r2SCAN predicts that Bi solute in orthorhombic titanium monosilicide (space group Pnma, #62) (rich limits set by the pure elements or spontaneous vacancies, ignoring other compounds) (remark: this method missed its lab check; this route is in doubt) has an equilibrium E$_a$ for Si-vacancy-assisted diffusion from the ground-state site, Ti-rich of 3.65 eV and an equilibrium E$_a$ for Si-vacancy-assisted diffusion from the ground-state site, Si-rich of 5.26 eV.